Zn₂CdTe₃ in Cc by r2SCAN+rVV10 → computed direct gap E_g^dir 1.56 eV
ScBiS₃ in R3c by AMSET without the carriers' screening of phonons (r2SCAN's bands fitted to HSE06's, with spin-orbit coupling) → μ_n at 300 K from AMSET 15 cm²/(V s), maximum n-type power factor at 300 K (AMSET) 2.7 μW/(cm K²), AMSET-predicted Seebeck coefficient α at 300 K for 10¹⁹ cm⁻³ electron doping -297 uV/K, maximum figure of merit zT under electron doping at 300 K using an assumed lattice thermal conductivity 0.08, AMSET electron mobility along the second-best axis at 300 K 11 cm²/(V s), polar optical phonon scattering rate of electrons in the pure crystal at 300 K 99.0 per ps
PdSO₄ in C2/c by r²SCAN → enthalpy of formation -1.06 eV/atom
Ir₃Fe₁₃ in Pm-3m by r²SCAN → magnetic moment 2.43 μB per atom
Sc3NiSi3 in C2/m, (001) surface, no spin by r²SCAN → surface formation energy 1.52 J/m2
InSiS₃ in P1 by r2SCAN+rVV10 → average volume per atom 23.5 Å3/atom
UCrO₄ in Pbcn by Boltzmann equation in r2SCAN (remark: without scattering by spins) → κ_L anisotropy (max/min) at 300 K from the r²SCAN phonon BTE 1.81, minimum over directions of the r2SCAN lattice thermal conductivity (LTC) at 300 K 7.07 W/(m K), lattice thermal conductivity (κ_xx + κ_yy + κ_zz)/3 at 300 K (r2SCAN, BTE) 10.45 W/(m K)
Ba₄P in R-3m by r²SCAN → maximum on-site magnetic moment 0.09 Bohr magnetons, magnetisation μ_0M 0.04 T, absolute value of the spin polarization at E_F 9 %
Sn₇NiPr₃ in Amm2 by r²SCAN → spectral width of the hyperbolic region 0.00 eV, chroma 1, CIELAB lightness 81.1, a* (redness/greenness) 1, b* (yellowness/blueness) 0.0, smallest principal plasma frequency ħω_p 2.53 eV
GaFe₁₄Mn in Cmmm by r²SCAN → density 7.87 g/cm3, decomposition energy ΔE_d (compound minus competing phases) 37 meV/atom, cohesive energy of the solid 4.46 eV/atom, electronic DOS g(E_F) 0.71 per eV per atom
Ca3N2 in Ia-3 by r²SCAN → enthalpy of formation -0.95 eV/atom; vs measured: formation enthalpy = -103.2 kcal/mol
Pt₂Ni (012) surface in Pnma by r²SCAN → work function Φ 5.17 eV
full-Heusler GaFeCo₂ by G0W0@PBEsol → G0W0/PBEsol hot-electron lifetime at 2 eV 4.1 fs, PBEsol+G₀W₀ inelastic mean free path (IMFP) of 2 eV electrons 3.7 nm, PBEsol+G₀W₀ inelastic mean free path (IMFP) of 5 eV electrons 1.3 nm, G0W0/PBEsol hot-hole lifetime at 2 eV 4.5 fs, hole IMFP at 2 eV from PBEsol-based G0W0 0.6 nm, λ_maj/λ_min for 2 eV electrons (G0W0/PBEsol) 4.6
Li₂SbF₅ in Cm by HSE → minimum vertical separation between the two lowest conduction bands near the CBM (HSE06, up to 5 eV) 0.46 eV
Cu₃K₃P₂ in R-3m by r2SCAN+rVV10 → density 3.40 g/cm3, decomposition energy ΔE_d (compound minus competing phases) -40 meV/atom, cohesive energy of the solid 3.18 eV/atom
double perovskite MnNiBi₂O₆ in P2₁/c by r²SCAN → density 9.06 g/cm3, decomposition energy ΔE_d (compound minus competing phases) 27 meV/atom, cohesive energy of the solid 4.44 eV/atom
Sn3Te2Se in P-3m1 by r2SCAN+rVV10 → magnetic moment 0.00 μB per atom
HfSrTeO₆ in P312 by r²SCAN → static dielectric constant ε_0 10.4
CaNi2Ge2 in I4/mmm, (103) surface, no spin by r2SCAN+rVV10 → surface formation energy 1.26 J/m2
Mg2In2TeS4 in P-3m1 by HSE06+D3 → computed electronic band gap 0.00 eV
WCa₃O₆ in R-3 by HSE → computed direct gap E_g^dir 4.90 eV
Sr3GeO in Pnma by Boltzmann equation in r2SCAN → proportion of κ_L due to wave-like phonon tunnelling at 300 K (Boltzmann equation, r2SCAN) 15.38 %, lattice thermal conductivity anisotropy κ_max/κ_min at 300 K (r2SCAN) 1.08, minimum over directions of the r2SCAN lattice thermal conductivity (LTC) at 300 K 1.94 W/(m K), average frequency-normalised phonon broadening at 300 K at the r2SCAN level 2.8 %, lattice thermal conductivity (κ_xx + κ_yy + κ_zz)/3 at 300 K (r2SCAN, BTE) 2.01 W/(m K)
monoclinic Ni₃As₂O₈, gap: own, wavelength: 589, thickness: 50 by r2SCAN+U with independent particles and r2SCAN+U's gap, at long wavelengths → zero-frequency IPA refractive index n(0) 1.99, zero-frequency birefringence at the independent-particle level 0.061
Ga2SnTe in I-42d by HSE → computed electronic band gap 0.57 eV